Calculated properties

When an isolated pair of neutral P and Cd atoms (lowest electronic state found, head-on collision, by centre-of-mass energy) is calculated with scalar-relativistic CCSD(T) (remark: not checked against measurements), the internuclear separation at closest approach for E = 1 eV is 2.087 Å, the internuclear separation at closest approach for E = 10 eV is 1.578 Å, the internuclear separation at closest approach for E = 30 eV is 1.305 Å, the internuclear separation at closest approach for E = 100 eV is 1.021 Å, the internuclear separation at closest approach for E = 300 eV is 0.794 Å and the internuclear separation at closest approach for E = 3000 eV is 0.3749 Å.